DFT results

1. P21/c Ba2TiO4(001) on P-3m1 Ge2Sb2Te5(0001): r2SCAN+rVV10 with HSE06 band edges valence offset (film less substrate) -1.34 eV, conduction offset (film less substrate) 4.10 eV
2. CoSi(110)/GaP(110) stack: r2SCAN+rVV10 shortest distance across 2.19 Å, interface dipole 0.43 eV